Calculated properties

- fcc nickel: PBE (remark: doubtful: the average over energy may be far from the value at the Fermi level itself, and can even change the other way) DOS within ~0.4 eV of EF 2.158 states/eV per atom
- HfNb2Mo3N6 (space group P3m1, #156): r2SCAN DOS within ~0.4 eV of EF 0.382 states/eV per atom
- NbSiC2 (space group P3m1, #156), +1.5% uniaxial strain along [1-100]: PBE DOS within ~0.4 eV of EF 0.408 states/eV per atom
- WZr3SeTe7 (space group Pm): optB88-vdW DOS within ~0.4 eV of EF 0.548 states/eV per atom
- ReMoTe4 (space group Pm): r2SCAN+rVV10+SOC DOS within ~0.4 eV of EF 0.436 states/eV per atom
- Pt4GeSi (space group P-6): WC DOS within ~0.4 eV of EF 0.199 states/eV per atom
- Ga4C (space group R-3m), -1% biaxial strain in the (0001) plane: r2SCAN DOS within ~0.4 eV of EF 0.191 states/eV per atom, strain energy per atom 1.586 meV atom⁻¹, ⟨σ∥⟩ (tension positive) -1.371 GPa
- TaWMo2Se8 (space group Cm), +2.25% uniaxial strain along [010]: LDA (remark: doubtful) DOS within ~0.4 eV of EF 0.266 states/eV per atom
- RuCoPtSi6 (space group P-3m1), P-3m1 order with 33% unlike pairs: revPBE DOS within ~0.4 eV of EF 0.340 states/eV per atom
- CoNi2B3 (space group C2/m): WC DOS within ~0.4 eV of EF 0.372 states/eV per atom
- MgNiCr4O8 (space group F-43m, #216), +3.6% biaxial strain in the (111) plane: PBEsol (remark: doubtful) DOS within ~0.4 eV of EF 0.571 states/eV per atom, electron spin polarization in an energy window around EF 13.00 %
- NbWTa2S3Te3Se2 (space group P3m1, #156), -1% biaxial strain in the (0001) plane: r2SCAN DOS within ~0.4 eV of EF 0.603 states/eV per atom
- MoFe2Al (space group I4/mmm, #139), +0.75% biaxial strain in the (001) plane: LDA DOS within ~0.4 eV of EF 0.823 states/eV per atom, maximum site-projected spin moment 0.786 Bohr magnetons
- GeSi7C7Sn (space group P3m1), -1% uniaxial strain along [0001]: PBE DOS within ~0.4 eV of EF 0.129 states/eV per atom
- Pb3Si3CGe5 (space group P3m1, #156), on the lattice of Sn3Si3CGe5: optB88-vdW DOS within ~0.4 eV of EF 0.162 states/eV per atom
- MoPt2Si3 (space group Pmc21, #26), +2% biaxial strain in the (001) plane: r2SCAN+rVV10 DOS within ~0.4 eV of EF 0.200 states/eV per atom, strain energy per atom 15.58 meV atom⁻¹, ⟨σ∥⟩ (tension positive) 8.241 GPa
- CrTaN2 (space group P4/mmm, #123), no spin: PBEsol DOS within ~0.4 eV of EF 1.018 states/eV per atom
- La2CoIn5Ga5 (space group I-4m2, #119), +1% biaxial strain in the (100) plane, other dimensions held: PBEsol DOS within ~0.4 eV of EF 0.403 states/eV per atom
- RuCo2NiSi8 (space group P4/mmm, #123): PBE DOS within ~0.4 eV of EF 0.339 states/eV per atom
- Hf2WVO8 (space group Cmmm, #65): WC DOS within ~0.4 eV of EF 0.471 states/eV per atom, electron spin polarization in an energy window around EF 68.48 %, maximum site-projected spin moment 2.121 Bohr magnetons
- Ta5CrN6 (space group P-31m, #162): LDA DOS within ~0.4 eV of EF 0.354 states/eV per atom
- B6N5P (space group Cm, #8), -0.8% biaxial strain in the (001) plane: rev-vdW-DF2 DOS within ~0.4 eV of EF 0.111 states/eV per atom, ⟨σ∥⟩ (tension positive) -4.126 GPa
- ordered Hf0.25Zr0.25Ti0.5W2 (space group P3m1, #156), +2.4% biaxial strain in the (0001) plane, other dimensions held: PBEsol DOS within ~0.4 eV of EF 0.608 states/eV per atom
- Ta3NbSe10 (space group Pmm2): PBE DOS within ~0.4 eV of EF 0.456 states/eV per atom